Simulation summary

r2SCAN meta-GGA run on Gd₃CoAl₃Ge₂ in P6̄2m, no. 189 finished: resistivity times mean free path along worst axis = 43.5 ×10⁻¹⁶ Ω m²
r2SCAN meta-GGA run on EuGd₂BeO₅ in P2₁/c, no. 14 finished: distance to the next valence band of its spin = 0.00 eV